DFT results

Q: What does HSE give for Ga2InNSb2 (space group Cm)?
A: The calculated band gap is 0.0 eV.

Q: What does HSEsol+SOC give for SrAgO2 (space group P4/mmm)?
A: The calculated band gap is 0.0 eV.

Task: estimate the HSE result for Mg4Pd6SbAs (space group C2/m).
Answer: calculated band gap 0.0 eV

Task: estimate the HSE result for BeCd2Zn2Te5 (space group R3m) (on the lattice of BeHg2Zn2Te5).
Answer: calculated band gap 1.8 eV

Q: What does DFT-LDA give for TaRuIrAl (space group Pmmm)?
A: The calculated band gap is 0.0 eV.

Task: estimate the optB88-vdW result for chalcopyrite AgTlSe2 (space group I-42d) (-2.25% biaxial strain in the (100) plane, other dimensions held).
Answer: calculated band gap 0.0 eV
Experiment gives unstrained AgTlSe2 (phase not stated) a band gap of 0.7 eV.

Q: What does GGA-PBEsol give for wolframite NiWO4 (+1.5% (010) biaxial strain) (remark: not the ground state)?
A: The calculated band gap is 0.3 eV.
Measurements on unstrained NiWO4 (wolframite, P2/c) find a band gap of 2.97 eV.

Q: What does WC give for LaAg4Zn2 (space group I4/mmm) (on the lattice of LaAg4Al2)?
A: The calculated band gap is 0.0 eV.